Simulation summary

Within r2SCAN+U, CeVO4 [I41/amd] is found to have a spin magnetic moment of Ce of 0.91 Bohr magnetons.
CeRhAs [Pnma] was studied in r²SCAN, where its spin magnetic moment of Ce equals 0.00 Bohr magnetons.